Calculated properties

* OH-terminated disordered RuO₂ layer on Ru(0001) at 3.8 OH/nm², modelling native ruthenium oxide, reaction O-H* + MoOF4 → O-MoOF3* + HF, lateral cell area: 1.57 nm²: rev-vdW-DF2//r2SCAN+rVV10 (remark: not checked against measurements; its electronic state is in doubt; one patch of a glass that a learned potential made) energy of the adsorbed products relative to the separated reactants -0.88 eV, net reaction energy with reactants and products at infinite separation -0.51 eV, overall energy change from isolated reactants to isolated products (with annealing of the surface) -0.76 eV, product desorption energy 0.37 eV
* CH₃CH* → CH₃* + CH* on the Mo/N-terminated β-Mo₂N(001) surface: r2SCAN+rVV10//rev-vdW-DF2 (remark: not checked against measurements) reaction energy E_rxn, non-interacting separate adsorbates -0.62 eV
* rock salt Al0.67Sc0.33N with Be on 2.08% of the cation sites and O on 2.08% of the anion sites, stress-free, one quasi-random Al31Sc16BeN47O cell: HSE06 on r2SCAN+rVV10 geometries (remark: not checked against measurements) E_VBM − E_VBM(wurtzite), aligned at the anions 1.11 eV, ΔEc relative to wurtzite (anion-aligned) -0.87 eV
* HfO2 in P21/c, baddeleyite structure, axes a < b < c, β = 100°, in shear on (011) along [-100], other stresses relaxed: DFT-r2SCAN strain energy at 1.4% shear strain 0.8 meV/atom, strain energy at 3.5% shear strain 4.9 meV/atom, strain energy at 7% shear strain 19.9 meV/atom, strain energy at 10.5% shear strain 44.8 meV/atom, strain energy at 14% shear strain 79.3 meV/atom, strain energy at 15.8% shear strain 99.5 meV/atom
* dissociation of adsorbed CH₃CH(CH₃)NC(CH₃)O into adsorbed CH₃C(CH₃)NC(CH₃)O and H on Cu(111): RPBE//rev-vdW-DF2 activation energy from the adsorbed reactant 1.35 eV
* PtAl in P213, free-standing 1.2 nm diameter [110] nanowire, 54 atoms per repeat, as Al27Pt27: DFT-r2SCAN g(EF), electronic density of states per atom at the Fermi level 0.366 states/(eV atom)
* amorphous InGaZnO4 (cooled at 3 K/ps), Zn atom (bonded to 4 O; 2.42 Å from the defect) (the lower in shift of 2 such) at interstitial H (charge +1; as a hydroxyl; nearest metals In at 2.3 Å, Zn at 2.4 Å, Zn at 2.4 Å, Ga at 2.7 Å and In at 2.8 Å): DFT-r2SCAN (remark: not checked against measurements; a learned potential made the glass; includes a lasting rearrangement of the glass; without the cell's charged background, about 0.2 eV higher per unit of positive charge; with the core hole its sign may differ) Zn 1s BE shift (initial state only) vs. mean Zn BE of the defect-free film -0.32 eV, ΔEB(Zn 1s, initial state) with respect to the same site in the defect-free cell 0.27 eV
* B-doped layered hexagonal Al₀.₇₅Sc₀.₂₅N (4.17% of cation sites, layers held flat), zero stress, one Al₃₄Sc₁₂B₂N₄₈ special quasirandom structure (SQS): r2SCAN+rVV10 (remark: not checked against measurements) relative energy (wurtzite phase = 0) 127.7 meV per formula unit